Calculated properties

At the DFT (LDA) level, C<sub>18</sub>H<sub>16</sub>Se<sub>2</sub> (P2<sub>1</sub>/c) shows a calculated smallest valence-to-conduction band gap at the same k-point of 2.511 eV.